When the (100) surface of SnSi2Ge3 (space group I-4m2) (6.1 Å film, hydrogen-capped) is calculated with LDA, the VBM depth below vacuum is 4.35 eV. When rock-salt TiN is calculated with LDA (VWN), the mean density of states in a window of roughly ±0.2 eV centred on E_F is 0.425 states/eV per atom and the ⟨v_F⟩ is 6.998 10⁵ m/s. We ran PBE on an AgCuO₂(010) slab (space group #12) (7.1-Å-thick slab) and found that its surface formation energy is 1.41 J/m^2. When a neutral scandium-site vacancy (site 1 of 2) in YSc₂InN₄ (space group #119) (biaxially strained by +2.25% in the (001) plane, supercell of 32 atoms, pure-element chemical potentials) is calculated with PBEsol, the E_f is 9.00 eV.